First-principles data

formula  symmetry  system  functional  remark  result
Si0.5Ge0.5(100), with OH on each dimer's Si and H on its Ge, on alternate sides of the row  -  removal of one surface atom as GeH(g), 1.23 nm² cell  RPBE//r2SCAN+rVV10  not checked against measurements; an upper bound; one random arrangement of the alloy  removal energy (at the easiest site found, with any ligands taken from the surface) 4.65 eV
gas-phase EI fragmentation pathway SiH2I2 + e⁻ → SiHI2 + H⁺ + 2e⁻  -  -  CCSD(T)//ωB97X-D3(BJ)  not checked against measurements  thermochemical threshold energy at 0 K 17.29 eV
gaseous TeOBr2  -  name: dibromooxotellurium  r2SCAN-D4//ωB97X-D3(BJ)  not checked against measurements  vertical ionization energy 10.10 eV; adiabatic ionization energy 9.94 eV; vertical electron affinity 1.23 eV; adiabatic electron affinity 2.89 eV; anion vertical detachment energy 3.88 eV
Ru2Si  Pnma  randomly distributed Ru_Si substitutional defects, defect-to-lattice-site ratio 6.2:100, corresponding to 19% of the silicon positions  GGA-PBEsol  -  shortest distance from Si to the nearest Si 3.09 Å; shortest distance from Si to the nearest Ru 2.37 Å; shortest distance from Ru to the nearest Ru 2.45 Å